formula & case & method & remark & result \\
\hline
a-In–Ga–Zn–O with cation ratio In:Ga:Zn = 2:3:1 & Ga atom (bonded to 4 O; 3.67 Å from the defect) at an O vacancy (charge +2; the missing O was bonded to 2 In and 2 Ga; nearest metals Ga at 2.4 Å, In at 2.5 Å, Ga at 2.6 Å, In at 2.9 Å and In at 3.6 Å) & HSE06 on r2SCAN geometries & such values missed their lab check; a learned potential made the glass & nuclear quadrupole coupling constant C_Q of ⁷¹Ga 15.8 MHz \\
a-GaZnO (Ga:Zn = 1:2) & Ga atom (bonded to 4 O at 1.86 to 1.89 Å), defect-free, melt-quenched sample 3 & HSE06 on r2SCAN geometries & such values missed their lab check; a learned potential made the glass & nuclear quadrupole coupling constant C_Q of ⁷¹Ga -4.1 MHz \\
amorphous Ga-Zn oxide (Ga:Zn = 1:1) & Ga atom (bonded to 4 O; 3.96 Å from the defect) at an O vacancy (charge 0; the missing O was bonded to 2 Ga and 1 Zn; nearest metals Ga at 1.5 Å, Ga at 1.7 Å, Zn at 2.5 Å, Ga at 3.5 Å and Ga at 3.8 Å) & r2SCAN meta-GGA & such values missed their lab check; a learned potential made the glass & nuclear quadrupole coupling constant C_Q of ⁷¹Ga -16.9 MHz; η (EFG) 0.81 \\
a-GaZnO (Ga:Zn = 5:1) & Ga atom (bonded to 4 O; 3.06 Å from the defect) at an O vacancy holding two H (charge +2; as one H on metal and a hydroxyl; the missing O was bonded to 2 Ga and 1 Zn; nearest metals Ga at 1.8 Å, Ga at 2.1 Å, Zn at 2.5 Å, Ga at 2.9 Å and Ga at 3.1 Å) & r2SCAN meta-GGA & such values missed their lab check; a learned potential made the glass & nuclear quadrupole coupling constant C_Q of ⁷¹Ga -8.4 MHz; η (EFG) 0.62 \\
a-InGaO (In:Ga = 1:5) & Ga atom (bonded to 4 O; 3.12 Å from the defect) at interstitial H (charge -1; as H on metal; nearest metals Ga at 1.6 Å, Ga at 2.1 Å, In at 2.9 Å, Ga at 3.0 Å and Ga at 3.0 Å) & r2SCAN meta-GGA & such values missed their lab check; a learned potential made the glass; usually not the lowest form at this charge & nuclear quadrupole coupling constant C_Q of ⁷¹Ga 14.3 MHz; η (EFG) 0.37 \\
a-GaZnO (Ga:Zn = 2:1) & Ga atom (bonded to 4 O at 1.84 to 1.89 Å) (the lower in coupling of 2 such), defect-free, melt-quenched sample 4 & HSE06 on r2SCAN geometries & such values missed their lab check; a learned potential made the glass & nuclear quadrupole coupling constant C_Q of ⁷¹Ga 10.2 MHz \\
amorphous In-Ga-Zn oxide (In:Ga:Zn = 2:1:3) & Ga atom (bonded to 4 O at 1.81 to 1.84 Å), defect-free, quenched sample 3 & HSE06 on r2SCAN geometries & such values missed their lab check; a learned potential made the glass & nuclear quadrupole coupling constant C_Q of ⁷¹Ga 9.7 MHz \\
glassy Ga$_2$O$_3$ & Ga atom (with a share of the trapped electrons; neighbours O at 1.87, 1.89 and 1.92 Å; nearest metal Ga at 2.46 Å; 1.53 Å from the defect) at an O vacancy (charge 0; the missing O was bonded to 3 Ga; nearest metals Ga at 1.4 Å, Ga at 1.5 Å, Ga at 2.8 Å, Ga at 3.2 Å and Ga at 3.3 Å) & HSE06 on r2SCAN geometries & such values missed their lab check; a learned potential made the glass & nuclear quadrupole coupling constant C_Q of ⁷¹Ga 16.0 MHz; η (EFG) 0.72 \\